Simulation summary

Q: What does HSE06+D3(BJ) give for the point defect As_Te (site 2 of 2) in ordered W0.5Mo0.5SeTe (space group P-3m1) (1 in every 16 substituted)?
A: The calculated max. energy gap near EF is 0.765 eV and the calculated energy gap between occupied and unoccupied states is 0.000 eV.

Task: estimate the rVV10 result for HfNbTe4 (hafnium niobium telluride) (space group P-3m1).
Answer: DOS within ~0.4 eV of EF 0.496 states/eV per atom

Q: What does r2SCAN+rVV10 give for TaMnCo2 (space group Fm-3m)?
A: The DOS within ~0.4 eV of EF is 0.427 states/eV per atom, the spin polarization P close to the Fermi level is 73.80 % and the largest local spin magnetic moment μ_spin is 3.622 Bohr magnetons.

Q: What does hybrid DFT (HSE06) give for the point defect Ni_Co in PtCoO2 delafossite (1 in every 7 substituted)?
A: The substitution energy E_sub is 0.4 eV.